SrCa3Ag6Ga2 in R3m by HSE → volume 22.7 Å³ per atom